Within r²SCAN+rVV10, the etch step *Zn + *OH + HF(g) + H2O(g) → *Zn-F + H2O(g) + H2O(g) (HF turning OH into H2O, with H2O as the proton's relay) on hydroxylated wurtzite ZnO(0001) with 5.6 bridging OH per nm² (in-plane cell area of 1.08 nm²) (remark: other bonds change too; the polar slab has an unscreened field; the saddle covers only a later part of the step) is found to have a O-Zn distance at the transition state (a bond that the reaction breaks, longest of 3) of 3.82 Å.